H-doped Σ5 (310)[001] symmetric tilt grain boundary in fcc Al, with 0.99 solute atoms per square nanometre by RPBE (remark: the same calculation in r2SCAN missed its lab check) -> segregation energy from its most stable site in bulk Al (negative if bound) (most stable site) -0.28 eV